Simulation summary

## Hf₃Te₂ in I4/mmm, gold at the hafnium position (Au_Hf) (13-fold site), substituted fraction x = 1/15
mBEEF results
remark: doubtful: it includes the strain energy of another functional's geometry
substitutional energy: 0.43 eV

## Li2MnZrSe4 in P2/m, neutral Mn vacancy, 32-atom cell
HSE03 results
remark: not the ground state
total spin magnetic moment of the cell: 13 μB
maximum site-projected spin moment: 4.413 μB